Computed values

Compound	Space group	System	Theory	Remark	ΔE$_{sub}$ [eV]
CoPtF$_6$	R-3	Cr-for-Co substitution, 1 in 4	WC	doubtful: it includes the strain energy of another functional's geometry	-2.61
ordered In$_{0.6}$Ga$_{0.4}$As$_{0.4}$Sb$_{0.6}$	C2	Se-for-As substitution (next to 4 In), 1 in 6	MACE-MPA-0 (machine-learned potential)	-	-0.37